Calculated properties

When Au interstitial in a-W$_{36}$Si$_{14}$N$_{50}$ (relaxed from the largest voids, mean over sites) is calculated with RPBE on r2SCAN geometries (remark: not checked against measurements; a learned potential made the glass; the glass settled further at some sites), the solution energy with respect to elemental bulk Au is 1.52 eV.

We ran PBEsol on the band of the antisymmetric C-H stretch of CH3 bonded to two Zn (the higher in wavenumber of 2 such; one mode per cell) at the reacting site after the step AlMe2* → AlMe* + Me* (earlier: AlMe3 monomer dissociates at its bond to Me) on bare amorphous InGaZnO4 (1.2 nm² cell) (remark: not checked against measurements; one small patch, and a learned potential made the glass; the product may have lower forms) and found that its IR intensity per cell with the field normal to the surface is 0.2 km/mol.

We ran r2SCAN with semicore states on an O atom (bonded to 3 In and 1 Zn at 2.02 to 2.44 Å) in amorphous In-Zn mixed oxide with a molar In-to-Zn ratio of 1:1 (defect-free, quenched sample 7) (remark: such values missed their lab check; a learned potential made the glass) and found that its ¹⁷O NMR quadrupolar coupling parameter C_Q is 2.93 MHz.

When $\mathrm{Se_{Si}}$–$\mathrm{F_{i}}$ in diamond cubic Si (Fd$\bar{3}$m, cubic) (net spin 0 μB at charge +1 and 1 μB at charge 0) is calculated with HSE06 (remark: it has rearranged away from the named sites; depends on the cell's size; such barriers missed their lab check, and real ones can be far lower), the non-radiative electron-capture barrier by Marcus theory, starting from charge state +1 is 0.02 eV.

When Cl_O-doped Zn$_{2}$SnO$_{4}$ (P$_{4122}$) at 6.25% site fraction, 3.1×10²¹ Cl/cm³ (periodic array of neutral dopants, site beside 3 Zn and 1 Sn, at the undoped r2SCAN lattice, site symmetry 1) is calculated with r2SCAN (remark: not checked against measurements), the average Cl nearest-neighbor distance is 2.434 angstrom, the d$_{min}$(Cl–NN) is 2.346 angstrom, the maximum Cl–ligand bond length is 2.493 angstrom, the Cl off-center displacement is 0.38 angstrom and the average first-shell distance around the replaced atom in the undoped lattice is 2.042 angstrom.

We ran HSE06 on an O vacancy with added 2 H near the interface of monoclinic HfO2(001) on amorphous SiO2 (5.9 Å into the monoclinic HfO2 from interface 1) (remark: one site in one model; shallow levels aren't counted; the passivant doesn't stay bonded at the defect; its depth differs with its charge) and found that its stable charge state with the Fermi level at the VBM of monoclinic HfO$_{2}$ is 4 e and its stable charge state at E$_{F}$ = E$_{CBM}$ of monoclinic HfO$_{2}$ is -4 e.

When $\mathrm{Mg_{Ga}}$–$\mathrm{N_{O}}$ in monoclinic Ga$_{2}$O$_{3}$ (charge +3, spin 1/2, on the O site with 3 Ga at a mean 1.91 Å and the Ga site with 6 O at a mean 2.00 Å, about C1 symmetry, nucleus: O with 1 N at 1.34 Å, 1 Ga at 1.98 Å and 1 Mg at 2.17 Å, 1.34 Å from the atom with the most spin) is calculated with HSE06, the site-projected net spin of p character (PAW sphere) is 0.111 electrons.

We ran r2SCAN+rVV10 on hexagonal WS$_{2}$ (P6$_{3}$/mmc, hexagonal) (2H polytype, in tension along [0001], other stresses relaxed) and found that its transverse strain along [2$\bar{1}$$\bar{1}$0] at 1% tensile strain is 0.0 %, its transverse strain along [2$\bar{1}$$\bar{1}$0] at 2.5% tensile strain is -0.1 %, its transverse strain along [2$\bar{1}$$\bar{1}$0] at 5% tensile strain is -0.1 %, its transverse strain along [2$\bar{1}$$\bar{1}$0] at 7.5% tensile strain is -0.1 %, its transverse strain along [2$\bar{1}$$\bar{1}$0] at 8.8% tensile strain is -0.1 % and its transverse strain along [2$\bar{1}$$\bar{1}$0] at 10% tensile strain is -0.1 %.